Computed values

| crystal | case | method | remark | height gain of the HfF4 after 20.04 fs [angstrom] | height gain of the HfF4 after 44.04 fs [angstrom] | height gain of the HfF4 after 74.04 fs [angstrom] | height gain of the HfF4 after 116.04 fs [angstrom] | height gain of the HfF4 after 167.04 fs [angstrom] | height gain of the HfF4 after 224.04 fs [angstrom] |
|---|---|---|---|---|---|---|---|---|---|
| rearranged form of amorphous HfO2 with F, then modified (O replaced by 2 F: 2.5 per nm²) | recoil ejection of HfF4 from the surface, kick along the outward normal to the group HfF4 as a whole with ligands that it shared with its neighbours, which has 1 Hf-F, 1 Hf-O and 3 F-Hf bonds to the surface and whose Hf lies 1.86 Å below the highest atom, 1.19 nm² cell at 0 K, one trajectory after a recoil of 9.157 eV | r²SCAN molecular dynamics | may be off, as the trajectory didn't conserve energy well; a learned potential made the glass | 0.51 | 1.02 | 1.51 | 2.03 | 2.52 | 3.01 |